{"formula": "HfTiP", "sg": "P-62m", "xc": "DFT (r2SCAN)", "density of states within about 0.2 eV of the Fermi level [states/eV per atom]": 0.843}
{"formula": "La4PtSe3", "sg": "Cmmm", "case": "+1% [010] uniaxial strain, lateral dimensions fixed", "xc": "vdW-DF", "density of states within about 0.2 eV of the Fermi level [states/eV per atom]": 0.732}
{"formula": "MnPd4Zr3", "sg": "P4/mmm", "xc": "MS-PBEl", "density of states within about 0.2 eV of the Fermi level [states/eV per atom]": 0.572}
{"formula": "As2Mo", "sg": "C2/m", "case": "+2.4% equibiaxial strain in (001)", "xc": "DFT-PBEsol", "density of states within about 0.2 eV of the Fermi level [states/eV per atom]": 0.412, "energy relative to the unstrained cell [meV/atom]": 16.57, "mean in-plane stress, positive in tension [GPa]": 6.360}
{"formula": "Cu4Ni", "sg": "I4/mmm", "xc": "HISS", "density of states within about 0.2 eV of the Fermi level [states/eV per atom]": 0.286}
{"formula": "Au3Ta", "sg": "Pmmn", "xc": "DFT (r2SCAN)", "density of states within about 0.2 eV of the Fermi level [states/eV per atom]": 0.317, "shear modulus (Hill average) [GPa]": 62.57, "Young's modulus (Hill average) [GPa]": 169.5, "Poisson's ratio (Hill average)": 0.354, "longitudinal speed of sound in a polycrystal [km/s]": 3.862, "transverse speed of sound in a polycrystal [km/s]": 1.835}
{"formula": "Ti5Co4Al", "sg": "P4/mmm", "xc": "DFT-PBEsol", "density of states within about 0.2 eV of the Fermi level [states/eV per atom]": 0.997, "spin polarisation near the Fermi level [%]": 13.23, "largest spin moment on one atom [μB]": 0.595}
{"formula": "NiPd2Sn4", "sg": "Cm", "case": "(010) in-plane biaxial strain of -4.5%, no out-of-plane cell relaxation", "xc": "DFT-PBEsol", "density of states within about 0.2 eV of the Fermi level [states/eV per atom]": 0.347, "energy relative to the unstrained cell [meV/atom]": 71.26, "mean in-plane stress, positive in tension [GPa]": -14.90}
{"formula": "Y2TaNbSi2", "sg": "P-4m2", "xc": "DFT (r2SCAN)", "density of states within about 0.2 eV of the Fermi level [states/eV per atom]": 0.978}
{"formula": "L12 Fe3Ga", "case": "ferromagnetic alignment", "xc": "DFT-PBEsol", "density of states within about 0.2 eV of the Fermi level [states/eV per atom]": 0.562, "mean Fermi velocity [10⁵ m/s]": 2.601, "spin polarisation near the Fermi level [%]": 0.09, "largest spin moment on one atom [μB]": 2.321, "measured": "Fe3Ga (Fm-3m): ordered moment = 2.18 μB (for Fe, 298 K, site D)"}
{"formula": "Al3Ca2MgNi4", "sg": "P-4m2", "xc": "hybrid DFT (HSE06)", "density of states within about 0.2 eV of the Fermi level [states/eV per atom]": 0.338}
{"formula": "Fe2NiAl3", "sg": "P4/mmm", "case": "on the lattice of Fe2IrAl3", "xc": "DFT (r2SCAN)", "density of states within about 0.2 eV of the Fermi level [states/eV per atom]": 0.766, "spin polarisation near the Fermi level [%]": -51.08, "largest spin moment on one atom [μB]": 2.093}
{"formula": "Fe6SnSi", "sg": "P4/mmm", "case": "spins ferromagnetic", "xc": "LDA (VWN)", "density of states within about 0.2 eV of the Fermi level [states/eV per atom]": 0.863, "spin polarisation near the Fermi level [%]": -24.99, "largest spin moment on one atom [μB]": 2.565}
{"formula": "Cu2Ni5Ti", "sg": "I4/mmm", "case": "+1.6% equibiaxial strain in (001)", "xc": "DFT (r2SCAN)", "remark": "doubtful: the average over energy may be far from the value at the Fermi level itself, and can even change the other way", "density of states within about 0.2 eV of the Fermi level [states/eV per atom]": 0.669}
{"formula": "HfN5NbZr3", "sg": "Imm2", "case": "applied [001]–[010] shear of +2.25%", "xc": "DFT-PBEsol", "density of states within about 0.2 eV of the Fermi level [states/eV per atom]": 0.353, "energy relative to the unstrained cell [meV/atom]": 2.215, "shear stress [GPa]": 2.747}
{"formula": "Fe4NiPt", "sg": "P6/mmm", "xc": "r2SCAN+rVV10", "density of states within about 0.2 eV of the Fermi level [states/eV per atom]": 1.013, "spin polarisation near the Fermi level [%]": -75.01, "largest spin moment on one atom [μB]": 2.857}